DFT (r2SCAN) predicts that Zr2Cu2In (P4/mbm) has an interband contribution to ε2 at 0.5 eV of 31, an interband contribution to ε2 at 0.75 eV of 32, an interband contribution to ε2 at 1 eV of 42, an interband contribution to ε2 at 1.25 eV of 31, an interband contribution to ε2 at 1.5 eV of 22 and an interband contribution to ε2 at 2 eV of 25.
r2SCAN+rVV10 predicts that C14H9Cu2N5S2 (P-1) has an atomic volume of 11 Å³/atom.
DFT (r2SCAN) gives Ca6Pd2Bi (Immm) a Drude plasma energy ħΩ_p of 2.25 eV, a square root of the mean-square Fermi velocity of 3.07 ×10⁵ m/s, a λ × ρ0 of 34.7 ×10⁻¹⁶ Ω m², a lowest plasma frequency ωp of 1.52 eV, an ωp,max of 3.17 eV and a resistivity scaling figure of merit ρλ for the best axis of 21.6 ×10⁻¹⁶ Ω m².
r2SCAN+rVV10 predicts that Rb2K3InBr6 (C2/m) has an electron occupation of the 4p subshell per rubidium atom of 6.0, a rubidium 4p band centre (filled states only, valence band top at zero) of -9.94 eV, an electron occupation of the 3p subshell per potassium atom of 6.0, a potassium 3p band centre (filled states only, valence band top at zero) of -12.66 eV, an electron occupation of the 5s subshell per indium atom of 1.9 and an indium 5s band centre (filled states only, valence band top at zero) of -2.17 eV.